First-principles data

PBEsol gives tetragonal Zr2Ni2GaSb (space group I-42d) a theoretical Eg of 0.58 eV.